First-principles data

[r2SCAN+rVV10] free-standing (1̄11) slab of monoclinic (P21/c) ZrO₂ with 8 cation layers, double-sided H₂O adsorption, 4 per side per 44 Å² cell (remark: not checked against measurements): tensile (+) or compressive (−) surface stress along the cell's 6.76 Å axis = 1.25 N/m, τ⊥ (surface stress normal to the 6.76 Å cell edge, tension positive) = 1.64 N/m, abs. shear surface stress (along the 6.76 Å cell axis) = 0.08 N/m